DFT results

According to transition-state theory on HSE06-D3(BJ)//r2SCAN+rVV10 with a ωB97M-V cluster correction, the reaction O-H* + O-SnMe(NMe2)2* → (O)2SnMe(NMe2)* + HNMe2 (later ligand exchange; following O-H* + SnMe(NMe2)3 → O-SnMe(NMe2)2* + HNMe2; the grafted Sn is bonded to one O of the surface) on amorphous SiO₂ with a surface OH density of 4.1 nm⁻² (computational cell spanning 1.45 nm^2) (remark: r2SCAN+rVV10 missed its lab check on barriers; a higher saddle may lie on the way; one patch of a glass that a learned potential made; the products lie above the transition state) has a decimal log of the per-second rate constant for surmounting the reaction barrier at 100 °C of 5.5, a decimal log of the per-second rate constant for surmounting the reaction barrier at 200 °C of 6.9, a decimal log of the per-second rate constant for surmounting the reaction barrier at 300 °C of 7.8 and a decimal log of the per-second rate constant for surmounting the reaction barrier at 400 °C of 8.4.